Computed values

Task: estimate the HSE06 result for the cesium silver palladium oxide Cs2AgPdO4 (Amm2).
Answer: sizes of the largest moments within atomic spheres (Pd) 0.43 μB and sizes of the largest moments within atomic spheres (O) 0.25 μB

Task: estimate the HSE06 result for the thallium nickel manganese fluoride Tl3NiMn2F9 (P-3m1).
Answer: sizes of the largest moments within atomic spheres (Mn) 4.26 μB and sizes of the largest moments within atomic spheres (Ni) 1.75 μB

Task: estimate the HSE06 result for Na2InUBr8 (P2/m).
Answer: sizes of the largest moments within atomic spheres (U) 2.74 μB

Task: estimate the HSE06 result for the iron thorium fluoride FeThF6 (I4/mmm).
Answer: sizes of the largest moments within atomic spheres (Fe) 3.48 μB